DFT results

[r2SCAN meta-GGA] CoFeP (F-43m): density = 6.96 g/cm³, energy above competing phases = 169 meV/atom, cohesive energy = 4.52 eV/atom, states at Fermi level = 0.74 per eV per atom
[G₀W₀@r2SCAN] PtSrBaH6 (Aea2), start: r²SCAN: least direct gap by G0W0 from r2SCAN = 2.63 eV, excess of the least direct gap over the band gap by G0W0 from r2SCAN = 0.03 eV
[r2SCAN meta-GGA] Li47N11Te7 (Cm): volume = 12.7 Å³/atom
[r2SCAN+U] MnCuSr2O5 (Pmmm): energy of formation = -2.28 eV/atom